Q: What does LAK + Boltzmann transport with a constant mean free path give for orthorhombic V3B4 in Immm (structure optimized with r2SCAN, axes chosen so that c > b > a) (remark: the same calculation in r2SCAN missed its lab check)?
A: The apparent carrier concentration from the magnitude of the mean Hall coefficient at 295 K is 4.40 ×10²² cm⁻³ and the Hall mobility per nm of mean free path at 295 K is 1.50 cm2/V·s.

Q: What does r²SCAN give for cadmium-doped GaAs (F-43m) with a dopant concentration of 6.9×10²⁰ atoms/cm³ (3.12% of the gallium replaced) (periodic neutral impurities, r2SCAN lattice of the undoped host, spin-orbit coupling neglected) (remark: the same calculation in HSE06 missed its lab check)?
A: The calculated energy gap change due to doping, between the band edges of host character is -0.052 eV.